Simulation summary

Crystal	Functional	Remark	Refractive index at 1550 nm
a-Sb–Te–Se (59 at.% Sb, 23 at.% Te and 18 at.% Se)	r2SCAN with HSE06's shift	a learned potential made the glass	5.356
a-Si–Te–Se (37 at.% Si, 40 at.% Te and 23 at.% Se)	r2SCAN with HSE06's shift	a learned potential made the glass	2.634
a-Ge–Te–S (21 at.% Ge, 35 at.% Te and 44 at.% S)	r2SCAN with HSE06's shift	a learned potential made the glass	2.888
a-Ge–As–Se (5 at.% Ge, 17 at.% As and 78 at.% Se)	r2SCAN with HSE06's shift	a learned potential made the glass	2.657
amorphous Sb44P5Se27Te24	r2SCAN with HSE06's shift	a learned potential made the glass	4.369
amorphous Ge20Sb20Te38S22	r2SCAN with HSE06's shift	a learned potential made the glass	3.762
a-As–Sb–Te–S (35 at.% As, 25 at.% Sb, 16 at.% Te and 24 at.% S)	r2SCAN with HSE06's shift	a learned potential made the glass	3.912
a-Sn–Se (15 at.% Sn and 85 at.% Se)	r2SCAN with HSE06's shift	a learned potential made the glass	2.697